DFT results

| compound | symmetry | method | remark | reciprocal of the direction-averaged inverse hole effective mass [m_0] |
|---|---|---|---|---|
| ordered AlIn$_{0.5}$Ga$_{0.5}$O$_{3}$ | No. 146 | DFT (LDA) | doubtful | 1.694 |
| Si2GeS6 | C2 | DFT (PBEsol) | doubtful | 2.674 |